DFT results

1. Hf4RhPd (Cmmm), (100) surface, 9.2 Å film: BEEF-vdW (remark: doubtful: it includes the strain energy of another functional's geometry) surface energy per unit area 1.94 J m⁻²
2. ordered Cd$_{0.75}$Hg$_{0.25}$Se$_{0.25}$Te$_{0.75}$(010) (Cm), 4.5 Å thick film: r2SCAN surface energy per unit area 0.20 J m⁻²
3. Zr$_2$WGe$_2$(100) (P4/mbm), 13.6 Å thick film: r2SCAN surface energy per unit area 2.36 J m⁻²
4. IrAuSn$_4$(101) (P4/mmm), 15.0 Å thick film: r2SCAN surface energy per unit area 0.54 J m⁻²
5. V$_2$Ir$_3$Al(110) (P4/mmm), 3.9 Å thick film: rMS-RPBEl (remark: doubtful: it includes the strain energy of another functional's geometry) surface energy per unit area 2.90 J m⁻²
6. beta-Ni$_2$P$_2$O$_7$(110), 5.0 Å thick film: PBEsol+SOC (remark: not the ground state; doubtful: it includes the strain energy of another functional's geometry) surface energy per unit area 0.60 J m⁻²
7. ordered Na$_{0.5}$Li$_{0.5}$BeP(11$\bar{2}$0) (P$\bar{3}$m1), 3.6 Å thick film: PBEsol surface energy per unit area 0.68 J m⁻²
8. HgTl(110) (Pm$\bar{3}$m), 5.3 Å thick film: LDA (VWN) (remark: doubtful: it includes the strain energy of another functional's geometry) surface energy per unit area 0.47 J m⁻²
9. ordered In$_{0.2}$Ga$_{0.2}$Al$_{0.6}$Sb(010) (Cm), 8.8 Å thick film: r2SCAN surface energy per unit area 0.58 J m⁻²
10. SrGa5 (P6/mmm), (11-20) surface, 6.8 Å film: optB88-vdW (remark: doubtful: it includes the strain energy of another functional's geometry) surface energy per unit area 0.64 J m⁻²
11. Ta$_5$Ga$_3$(101) (I4/mcm), 11.3 Å thick film: GAM (remark: doubtful: it includes the strain energy of another functional's geometry) surface energy per unit area 2.78 J m⁻²
12. ordered Mg$_{0.25}$Zn$_{0.75}$Te(11$\bar{2}$0) (P3m1), 8.7 Å thick film: GAM (remark: doubtful: it includes the strain energy of another functional's geometry) surface energy per unit area 0.17 J m⁻²
13. Ti$_2$N$_2$O(010) (Cmc2$_1$), 9.0 Å thick film: PBEsol surface energy per unit area 1.42 J m⁻²
14. In$_5$Sn(10$\bar{1}$0) (R32), 6.6 Å thick film: HSEsol (remark: doubtful: it includes the strain energy of another functional's geometry) surface energy per unit area 0.43 J m⁻²
15. ordered Pb$_2$CdSe$_{2.5}$Te$_{0.5}$(10$\bar{1}$0) (P$\bar{3}$m1), 11.0 Å thick film: HSE06 surface energy per unit area 0.33 J m⁻²
16. CoAgCu4 (P4mm), (110) surface, 5.5 Å film: PET-OMat-S (machine-learned potential) surface energy per unit area 1.44 J m⁻²
17. AgCu$_3$(11$\bar{2}$0) (R$\bar{3}$m), 5.3 Å thick film: BEEF-vdW (remark: doubtful: it includes the strain energy of another functional's geometry) surface energy per unit area 1.10 J m⁻²
18. AgInSn2 (P4/mmm), (110) surface, 7.0 Å film: optB88-vdW (remark: doubtful: it includes the strain energy of another functional's geometry) surface energy per unit area 0.40 J m⁻²
19. Na$_5$HCl$_4$(100) (I4/mmm), 7.8 Å thick film: WC surface energy per unit area 0.36 J m⁻²
20. AuCuGa$_2$O$_4$(11$\bar{2}$0) (P$\bar{6}$m2), 6.0 Å thick film: HISS+SOC (remark: doubtful: it includes the strain energy of another functional's geometry) surface energy per unit area 0.93 J m⁻²
21. CsAu$_2$F$_7$(001) (C2/c), 9.4 Å thick film: PET-MAD-S 1.6 (machine-learned potential) surface energy per unit area 0.15 J m⁻²
22. MoRu3Si2 (P4/mmm), (101) surface, 11.0 Å film: PBEsol surface energy per unit area 3.00 J m⁻²
23. ScHfP$_2$(10$\bar{1}$0) (R$\bar{3}$m), 6.4 Å thick film: PET-MAD-S 1.6 (machine-learned potential) surface energy per unit area 2.11 J m⁻²
24. ScAgGa(10$\bar{1}$0) (P$\bar{6}$2m), 6.4 Å thick film: HSE06 (remark: doubtful: it includes the strain energy of another functional's geometry) surface energy per unit area 1.46 J m⁻²